First-principles data

formula, space group, theory, result
RbKTl2Te2, P-3m1, r2SCAN+rVV10, mean Bader charge on rubidium atoms 0.77 e; mean Bader charge on potassium atoms 0.78 e; mean Bader charge on thallium atoms 0.27 e; mean Bader charge on tellurium atoms -1.05 e
Sc₅Zr₅Bi₆ intermetallic, "Amm2, no. 38", DFT (r2SCAN), mean Bader charge on scandium atoms 1.33 e; mean Bader charge on zirconium atoms 0.85 e; mean Bader charge on bismuth atoms -1.81 e
CsLaTiS₄ (cesium lanthanum titanium sulfide), "P2₁/m, no. 11", r2SCAN+rVV10, mean Bader charge on cesium atoms 0.83 e; mean Bader charge on lanthanum atoms 1.95 e; mean Bader charge on titanium atoms 1.77 e; mean Bader charge on sulfur atoms -1.14 e
Ni₅Ga intermetallic, "C2/m, no. 12", DFT (r2SCAN), mean Bader charge on nickel atoms -0.09 e; mean Bader charge on gallium atoms 0.43 e
TiIrGa5, P4/mmm, DFT (r2SCAN), mean Bader charge on titanium atoms 1.24 e; mean Bader charge on iridium atoms -1.42 e; mean Bader charge on gallium atoms 0.04 e
Ba₂SrCaO₄ (barium strontium calcium oxide), "P2/m, no. 10", DFT (r2SCAN), mean Bader charge on barium atoms 1.46 e; mean Bader charge on strontium atoms 1.54 e; mean Bader charge on calcium atoms 1.56 e; mean Bader charge on oxygen atoms -1.51 e
Sc2ZnSi, P21/m, DFT (r2SCAN), mean Bader charge on scandium atoms 1.52 e; mean Bader charge on zinc atoms -1.27 e; mean Bader charge on silicon atoms -1.76 e
CaGd2Te4, P2/m, r2SCAN+rVV10, mean Bader charge on calcium atoms 1.47 e; mean Bader charge on gadolinium atoms 1.75 e; mean Bader charge on tellurium atoms -1.24 e
YTa₂CrC₄ (yttrium tantalum chromium carbide), "Cmcm, no. 63", DFT (r2SCAN), mean Bader charge on yttrium atoms 1.87 e; mean Bader charge on tantalum atoms 2.00 e; mean Bader charge on chromium atoms 1.17 e; mean Bader charge on carbon atoms -1.76 e
FeBaP₂O₇, "P2₁/c, no. 14", r2SCAN+U, mean Bader charge on barium atoms 1.70 e; mean Bader charge on iron atoms 1.53 e; mean Bader charge on phosphorus atoms 3.87 e; mean Bader charge on oxygen atoms -1.57 e
FeLiSi₂O₆, "P2₁/c, no. 14", r2SCAN+U, mean Bader charge on lithium atoms 0.92 e; mean Bader charge on iron atoms 2.00 e; mean Bader charge on silicon atoms 3.34 e; mean Bader charge on oxygen atoms -1.60 e
Sr₃Pd₂Al₄ intermetallic, "C2/m, no. 12", DFT (r2SCAN), mean Bader charge on strontium atoms 1.33 e; mean Bader charge on palladium atoms -2.49 e; mean Bader charge on aluminum atoms 0.25 e
Sr2Pd6CuGe, C2/m, DFT (r2SCAN), mean Bader charge on strontium atoms 1.43 e; mean Bader charge on palladium atoms -0.52 e; mean Bader charge on copper atoms -0.05 e; mean Bader charge on germanium atoms 0.32 e
TaW₂Fe₉ intermetallic, "R-3m, no. 166", DFT (r2SCAN), mean Bader charge on tantalum atoms 1.19 e; mean Bader charge on tungsten atoms 0.24 e; mean Bader charge on iron atoms -0.19 e
La₂Ni₃Ga₅ intermetallic, "Ibam, no. 72", DFT (r2SCAN), mean Bader charge on lanthanum atoms 1.46 e; mean Bader charge on nickel atoms -0.58 e; mean Bader charge on gallium atoms -0.24 e
BiBaBS₄, "C2/m, no. 12", DFT (r2SCAN), mean Bader charge on barium atoms 1.56 e; mean Bader charge on bismuth atoms 1.28 e; mean Bader charge on boron atoms 1.80 e; mean Bader charge on sulfur atoms -1.16 e